DFT results

crystal; symmetry; functional; mean distance from the Pb site to its 8 nearest neighbours [Å]
PbHfH6; C2/m; DFT (LDA); 2.361